Computed values

With HSE, we obtain for W_Nb in GeNb2O6 in Cc (Wyckoff site 4a, x = 0.33, y = 0.26, z = 0.02) (remark: further charges may be stable) a (0/+) thermodynamic transition level above the valence band edge of 2.02 eV and a donor ionization energy (0/+) of 0.67 eV.
Calculations on Se on P's site in B6P in R-3m with r2SCAN with HSE06 band edges (remark: further charges may be stable) yield an emission linewidth at 300 K for hole capture by the 0 charge state of 0.38 eV.